Calculated properties

[DFT-r2SCAN] WRu₆Si (space group #187): magnetic moment = 0.2 μB per atom
[DFT-HSE06] KBa₆CaBi₃Te₃ (space group #146): calculated band gap = 1.7 eV